Formula & Space group & Theory & Remark & Density [g/cm³] & experiment \\
\hline
AcBiO₆Ra₂ & R3̄ & r2SCAN meta-GGA & - & 8.95 & - \\
BaSSe₂V & Amm2 & r2SCAN meta-GGA & - & 5.12 & - \\
Ca₂MnNbO₆ & P2₁/c & r2SCAN+U & - & 4.61 & - \\
Sr(BrO₃)₂·H₂O & C2/c & r2SCAN meta-GGA & - & 3.80 & density 3.77 g/cm³ (298 K) \\
HfNiPt₆ & P4/mmm & r2SCAN meta-GGA & - & 19.1 & - \\
Fe₂H₃KMo₂O₁₀ & C2/m & r2SCAN+U & - & 3.76 & - \\
Co₂LaY₃ & C2/m & r2SCAN meta-GGA & - & 5.47 & - \\
Au₄CuGa₂ & R3̄m & r2SCAN meta-GGA & - & 14 & - \\
Fe6GeSi & P4/mmm & r2SCAN meta-GGA & elastically unstable & 7.77 & - \\
Ag2Ga4Al & R-3m & r2SCAN meta-GGA & - & 7.17 & - \\
Cu₂F₈Zn & P4/mcc & r2SCAN meta-GGA & - & 4.42 & - \\
Ba₇In₃N₂ & Cmmm & r2SCAN meta-GGA & - & 5.27 & - \\
AgCrF7 & Pnma & r2SCAN meta-GGA & - & 3.71 & - \\
AuPbSm & P6₃/mmc & r2SCAN meta-GGA & - & 12 & - \\
PtAuF6 & C2/c & r2SCAN meta-GGA & - & 6.96 & - \\
V5Sn & Cmmm & r2SCAN meta-GGA & - & 7.06 & - \\